Y2CuAgSe4 (Pm); HSE06 hybrid DFT; enthalpy of mixing ΔH<sub>mix</sub> from the P3m1 end members YCuSe<sub>2</sub> and YAgSe<sub>2</sub> 8.665 meV atom⁻¹